When Y4SbO4Cl (P2/m) is calculated with PBE, the formation enthalpy is -2.9 eV atom⁻¹.

We ran PET-OMat-S (machine-learned potential) on AgCo2Al3 intermetallic (#10) and found that its formation enthalpy is -0.2 eV atom⁻¹.

When SrAl2ZrO6 (strontium aluminum zirconium oxide) (#155) is calculated with PBEsol, the formation enthalpy is -3.1 eV atom⁻¹.

We ran PBEsol on Hf3Al3C5 (hafnium aluminum carbide) (#194) and found that its formation enthalpy is -0.6 eV atom⁻¹.

We ran PBE on SiGe5N8 (Pm) (remark: doubtful: it includes the strain energy of another functional's geometry) and found that its formation enthalpy is -0.1 eV atom⁻¹.

When NiCaSi2O6 clinopyroxene is calculated with PBE, the formation enthalpy is -2.5 eV atom⁻¹.

We ran PET-OMat-S (machine-learned potential) on Ni4AuCuSn2 (Amm2) and found that its formation enthalpy is -0.1 eV atom⁻¹.

We ran PBE on ordered W0.75Mo0.25O3 (#99) (remark: doubtful: it includes the strain energy of another functional's geometry) and found that its formation enthalpy is -2.1 eV atom⁻¹.

When LiAlO2 (lithium aluminum oxide) (#166) is calculated with SevenNet-0 (machine-learned potential), the formation enthalpy is -2.6 eV atom⁻¹. Measurements on LiAlO2 (phase not stated) find a formation enthalpy of -1189.6 kJ/mol (298 K).

We ran PBE on ZrWS3Se (#156) (remark: doubtful: it includes the strain energy of another functional's geometry) and found that its formation enthalpy is -0.9 eV atom⁻¹.

We ran AM05 on B2 W0.5Mo0.5 (starting from the P4/mmm structure) and found that its formation enthalpy is 0.0 eV atom⁻¹.

When C40 VSi2 is calculated with MACE-MPA-0 (machine-learned potential), the formation enthalpy is -0.5 eV atom⁻¹. Measurements on VSi2 (P6222) find a formation enthalpy of -30 kcal/mol (298 K).

When HgAsSe2 (#166) is calculated with PET-OMat-S (machine-learned potential), the formation enthalpy is 0.0 eV atom⁻¹.

We ran vdW-DF2 on In3P2As (#119) and found that its formation enthalpy is -0.2 eV atom⁻¹.

We ran r2SCAN on ordered K1.5Li0.5CrO4 (#164) (remark: doubtful: it includes the strain energy of another functional's geometry) and found that its formation enthalpy is -2.1 eV atom⁻¹.

We ran PBEsol on HfZr2Nb2N5 (hafnium zirconium niobium nitride) (#160) and found that its formation enthalpy is -1.7 eV atom⁻¹.